DFT results

AuBi2 [Pa-3]
functional: r2SCAN meta-GGA
V/N: 28.3 Å³ per atom

DyHf4Ru5 [P4/mmm]
functional: r2SCAN meta-GGA
V/N: 17.3 Å³ per atom